Simulation summary

crystal  symmetry  system  theory  remark  result
Sn₇Ge₂Si₅  Imm2  Ga incorporated on the Sn sublattice (GaSn) (site 6 of 7), 1 in 14  r2SCAN  -  substitution energy -0.29 eV
Ti2Pt2InBi  Fdd2  Au substituting for Pt, 1 in 8  LDA  doubtful: the moment doesn't fit the electron count, so bands are partly filled on this k-mesh  net spin moment of the cell 0.503 μB; largest spin moment on one atom 0.184 μB